Calculations on Ir3NiB3 (R-3) with r²SCAN yield a lattice constant a of 6.245 Å and a lattice constant c of 13.62 Å.
Calculations on MoRh2 (Pnma, no. 62) with PBEsol (remark: without LO-TO splitting) yield a top optical phonon of 258 cm-1.
With HSE06, we obtain for Zr4NbN4 (I4/m, no. 87) (remark: doubtful: it includes the strain energy of another functional's geometry) an energy of formation of -1.62 eV/atom.
With r²SCAN, we obtain for Hg2Zn4SSe5 (Cm, no. 8) an energy of formation of -0.63 eV/atom.
Calculations on the (001) surface of Hf2CoNi6 (C2/m) (17.8 Å film) with HSE06 (remark: doubtful: it includes the strain energy of another functional's geometry) yield a surface energy of 2.36 J/m2.
With HSE06, we obtain for Ga_Sn in D019 Ni3Sn (1/6 substitution) a density of states within about 0.4 eV of the Fermi level of 0.408 states/eV per atom.
Calculations on neutral C_i in HfZn8 (I4/mmm, no. 139) (27-atom simulation cell, Hf-rich chemical potentials) with PBEsol yield a defect formation energy of 1.39 eV.
Calculations on the (001) surface of Ti2Au (I4/mmm) (22.3 Å film) with HSE06 yield a computed band gap of 0.00 eV.
With r²SCAN, we obtain for Ta_Mo in MgScMoO4 (Imma, no. 74) (25% Ta-doped) a density of states within about 0.4 eV of the Fermi level of 0.356 states/eV per atom.
Calculations on ZrW2O8 (Pmn21) with HSE06 yield a lattice constant a of 5.917 Å, a lattice constant b of 7.316 Å and a lattice constant c of 9.202 Å.
With PBEsol, we obtain for In5GaAl2As8 (Amm2) an energy of formation of -0.26 eV/atom.
Calculations on a two-dimensional structure of Ag2WSe4 (I-42m, no. 121) (2-layer slab) with rVV10 yield an ionization energy of 5.27 eV.